[r²SCAN+rVV10] AgAl3S5 (P1): ΔHf = -1.08 eV atom⁻¹
[r²SCAN+rVV10] Rb3Ag3Bi2 (R-3m): total magnetic moment per atom = 0.00 Bohr magnetons per atom
[PBE] Li2Ga2Se3S (Pc, monoclinic): total magnetic moment per atom = 0.00 Bohr magnetons per atom
[PBE] CaMgAg2 (Fm-3m): K0 = 47 GPa
[derived from G₀W₀@HSE06] LiTlTeCl6 (P312, trigonal), start: HSE06: band gap increase from HSE06 to G0W0 = 1.20 eV
[r2SCAN] VSi (Pnma, orthorhombic), spin-unpolarized: ΔHf = -0.22 eV atom⁻¹
[r2SCAN] Li5ScIr2 (I-42d, tetragonal): total magnetic moment per atom = 0.00 Bohr magnetons per atom
[PBE] Si4H (Cmce, orthorhombic): theoretical density = 1.93 g/cm³, energy relative to competing phases = 17 meV per atom, cohesive energy Ec = 4.08 eV atom⁻¹
[r2SCAN] KMgAs (P4/nmm, tetragonal): calculated direct band gap = 1.82 eV
[r2SCAN] Si(OH)4 (I4_1/a, tetragonal): electronic part of the relative permittivity at the r²SCAN level = 2.07
[r²SCANh] FeB2O4 (P-1, triclinic): r2SCANh band gap = 2.81 eV, minimum direct gap minus fundamental gap from r2SCANh = 0.03 eV
[r2SCAN] YbMg (Pm-3m): K0 = 30 GPa
[PBE] Ti2CoAs2 (Pn-3m, cubic): total magnetic moment per atom = 0.00 Bohr magnetons per atom
[r2SCAN] Cs2ZnPdCl6 (Fm-3m, cubic): largest local moment = 1.15 μ_B, μ_0M_s = 0.00 T, energy advantage of parallel spin alignment over the best alternative arrangement = -114 meV per magnetic atom
[r²SCANh] N-phase sodium niobium oxide: ΔHf = -2.75 eV atom⁻¹; vs experiment: NaNbO3 (Pbcm): formation enthalpy -1315.9 kJ/mol (298 K)
[r²SCAN+rVV10] tetragonal perovskite potassium manganese trifluoride (I4/mcm, tetragonal): total magnetic moment per atom = 0.00 Bohr magnetons per atom
[HSE06] Tl4BiO2F3 (P4/nmm, tetragonal): calculated direct band gap = 2.16 eV
[PBE force theorem, mean field] Co9P (P4/m, tetragonal), transition: Curie: mean-field Curie temperature from the magnetic force theorem = 1237 K
[r²SCAN+rVV10] Na2PdI4 (P4/mmm): average volume per atom = 35.4 A^3/atom
[r²SCAN+rVV10 fit to orders, mean field] manganese dibromide (P-3m1, trigonal), transition: Curie: Curie temperature TC in the mean-field approximation (energy-mapping method) = 167 K
[r²SCAN+U] romanechite-type Na2Mn5O10: total magnetic moment per atom = 1.00 Bohr magnetons per atom
[r²SCAN+U+rVV10] RbWCl4 (P4/mmm, tetragonal): ΔHf = -1.33 eV atom⁻¹
[r²SCAN+U] SrMnHf2O6 (Pmc2_1, orthorhombic): total magnetic moment per atom = 0.00 Bohr magnetons per atom
[r²SCAN0] Rb3LaBr6 (R-3, rhombohedral): calculated band-gap energy = 6.82 eV
[r2SCAN] yttrium orthoborate (R-3c, rhombohedral): ΔHf = -3.35 eV atom⁻¹
[r2SCAN] Sr2HfGeO6 (R-3, rhombohedral): average volume per atom = 12.3 A^3/atom
[r²SCAN+rVV10] Cs2TiI4Br2 (I4/mmm, tetragonal): total magnetic moment per atom = 0.00 Bohr magnetons per atom
[PBE] CsNpO4 (P2_1/c, monoclinic): average volume per atom = 19.8 A^3/atom
[r2SCAN] TmCd3 (Cmcm, orthorhombic): theoretical density = 9.35 g/cm³, energy relative to competing phases = 7 meV per atom, N(EF) = 0.45 per eV per atom
[r2SCAN] K3Ag2CrTe3 (P4/nmm, tetragonal): ΔHf = -0.71 eV atom⁻¹
[r²SCAN+rVV10] Sn5Sb2Te6Se2 (P-3m1, trigonal): theoretical density = 6.34 g/cm³, energy relative to competing phases = 18 meV per atom, cohesive energy Ec = 3.16 eV atom⁻¹, N(EF) = 0.02 per eV per atom
[r2SCAN] ZrTi4CoSb2 (I4/mcm, tetragonal): ΔHf = -0.44 eV atom⁻¹